Simulation summary

Compound, Symmetry, Functional, Lowest antisite pair formation energy [eV]
Ge2Li3Ni4, #164, r2SCAN meta-GGA, 0.38
eta-carbide-type Fe3NW3, -, r2SCAN meta-GGA, 1.02
CuMg2Sc2, #139, r2SCAN meta-GGA, 0.66
Al3Ca, #194, r2SCAN meta-GGA, 2.09